First-principles data

PdPtSi2 in Pmn2_1, #31 / PBEsol / ρ 10.09 g/cc / average nearest-neighbor distance 2.423 Å / length of lattice vector a 3.559 Å / unit cell dimension b 5.545 Å / lattice parameter c 5.967 Å / mean bond length between the Pd site and its 10 nearest neighbours 2.656 Å
Al2SeS in P-6m2 / LDA / calculated energy band gap 1.04 eV
SnGeS4 in Cmmm, #65 / MACE-MPA-0 (machine-learned potential) / enthalpy of formation -0.07 eV/atom
GaFeO3 in R32, #155 / MACE-MPA-0 (machine-learned potential) / Voigt–Reuss–Hill shear modulus 66.23 GPa / E_VRH 171.2 GPa